First-principles data

Calculations on ZrMoSi in I4/mmm with LDA (remark: doubtful: it includes the strain energy of another functional's geometry) yield an energy difference ΔE with respect to the Pnma phase of 84.70 meV/atom.